Calculated properties

| formula | case | functional | remark | average energy across every O site relative to the most stable form found, +1 charge state [eV] | spread (standard deviation) of the site energies over all O sites, charge state +1 [eV] |
|---|---|---|---|---|---|
| interstitial H in amorphous In-Ga oxide (In:Ga = 1:2) | 180-atom sample no. 2 | r2SCAN | a learned potential made the glass; not checked against measurements | 0.79 | 0.41 |